When the (010) surface of Zr2Be2Pb (Cmmm) is calculated with DFT (r2SCAN), the work function is 4.7 eV. When a tetragonal Ir4MgB4(100) slab (P42/n) is calculated with DFT (r2SCAN), the work function is 4.5 eV. When a cubic MgSc3N(110) slab (Pm-3m) is calculated with DFT (r2SCAN), the work function is 3.5 eV. We ran DFT (r2SCAN) on an orthorhombic AlIr4Sc3(112) slab (Pmmm) and found that its work function is 4.3 eV. When a monoclinic Cr2V2C3(31-1) slab (C2/m) (without spin polarization) is calculated with DFT (PBEsol), the work function is 4.5 eV. When a hexagonal AlAuTi(0001) slab (P63/mmc) is calculated with r²SCAN+rVV10, the work function is 3.6 eV. When a monoclinic Fe2La2P2N(001) slab (C2/m) is calculated with DFT (r2SCAN), the work function is 2.3 eV. We ran DFT (r2SCAN) on an orthorhombic AuLa(001) slab (Pnma) and found that its work function is 2.8 eV.